Calculated properties

PW91 predicts that Pt4Bi7Sb (space group R3) ([1-100]–[11-20] shear strain: +5.4%) has a theoretical band gap of 0.00 eV.

r2SCAN meta-GGA gives W3C (space group Pnma) a theoretical band gap of 0.00 eV.

rev-vdW-DF2 gives Zr2WAlN4 (space group Cm) a theoretical band gap of 0.00 eV.

GGA-PBEsol gives Ru7Rh (space group Amm2) (+2.4% shear strain between [001] and [100]) a theoretical band gap of 0.00 eV.